Simulation summary

At the HSEsol level, the (001) surface of MnP-type NiSi (Pnma) (5.5 Å film) (remark: doubtful: it includes the strain energy of another functional's geometry) shows an E_surf of 2.12 J m-2.
According to HSE06, nickel incorporated on the zinc sublattice (NiZn) (site 1 of 3) in Sr2Pt3Zn4In (No. 21) (sublattice concentration 1/12) has a substitutional energy of 1.28 eV.